When an O vacancy near the interface of amorphous SiO2 on monolayer MoS2 (7.3 Å into the amorphous SiO2 from interface 2, at a site bonded to 2 Si) is calculated with HISS (remark: one site in one model; shallow levels aren't counted), the lowest-energy charge state when the Fermi level lies at the monolayer MoS2 valence-band edge is 2 e and the stable charge state with the Fermi level at the conduction band minimum of monolayer MoS2 is 0.00 e.